PBEsol run on LuCuSnS3 (P2_1/m) finished: lowest zone-center optical phonon frequency (negative if imaginary) = 35.72 cm⁻¹, ⟨ε∞⟩ = 10.77, n_avg (long-wavelength limit, mean over directions) = 3.282
r2SCAN run on half-Heusler HfPtGe (F-43m), +2.4% uniaxial strain along [001] finished: calculated lowest direct bandgap = 1.407 eV
PBEsol run on BeCd3S3Se (P3m1), at 1 GPa (remark: doubtful) finished: ⟨ε∞⟩ = 6.394, n_avg (long-wavelength limit, mean over directions) = 2.529
r2SCAN run on Ca3Cu2Zn2P4 (P-3m1), -4.5% uniaxial strain along [0001] finished: average transverse strain = 0.797 %